Q: What does r²SCAN give for RbInSe2 in C2/c?
A: The theoretical density is 4.37 g/cm³, the formation energy ΔEcp relative to the most competing phases is -69 meV per atom and the cohesive energy (E_coh) is 3.18 eV per atom.